First-principles data

We ran LDA on tetragonal Ni2CuIn (P4/mmm) and found that its density of states N(E) averaged over approximately EF ± 0.2 eV is 0.321 states/eV per atom.
When zircon-type yttrium orthovanadate (-1% (100) biaxial strain) is calculated with PBEsol, the me* is 1.09 mₑ.
We ran LDA on cubic Ta2Co6B (Fm-3m) (FM spin arrangement) (remark: doubtful) and found that its average volume per atom is 10.7 Å^3/atom.
When tetragonal CuCdHgGaSe4 (I-4) is calculated with PET-OMAD-S (machine-learned potential), the wavenumber of the lowest-lying optical phonon at the Brillouin zone centre (negative if imaginary) is 37.52 cm^-1.